Computed values

| Formula | Symmetry | Method | Remark | Formation energy [eV/atom] |
|---|---|---|---|---|
| Ga4BSb5 | Imm2 | LAK | doubtful: it includes the strain energy of another functional's geometry | -0.1 |
| Na3Pd | I4/mmm | MACE-MPA-0 (machine-learned potential) | - | 0.0 |
| RuNb3CN2 | Imm2 | HSE | - | -0.7 |
| Mg2InGa3O8 | R-3m | r²SCAN | - | -2.3 |